First-principles data

When LaSiGeTaO8 [I-4m2] is calculated with PBE (remark: doubtful: it includes the strain energy of another functional's geometry), the ΔE_mix vs. I-4m2 LaSi2TaO8 and I-4m2 LaGe2TaO8 is 11.25 meV per atom.